gaseous AlBr2 (name: aluminium dibromide) was studied in ωB97M-V//ωB97X-D3(BJ) (remark: not checked against measurements), where its vertical ionization energy equals 8.43 eV, its vertical electron affinity equals 2.01 eV, its adiabatic electron affinity equals 2.58 eV and its anion vertical detachment energy equals 3.06 eV.
Within RPBE, B solute atom at the Σ3 (111) symmetric tilt grain boundary about [1-10] in fcc Ir (one impurity atom per 0.77 nm²) (remark: the same calculation in r2SCAN missed its lab check) is found to have a segregation energy from an interstitial site in bulk Ir (negative if bound) (most stable site) of 0.02 eV.